Calculated properties

Within HSE06, Sb substituting for V in WVS2Te2 (P-6m2) (1 in 4) is found to have a total magnetic moment per cell of 3.553 Bohr magnetons and a largest local magnetic moment (spin contribution) of 1.436 Bohr magnetons.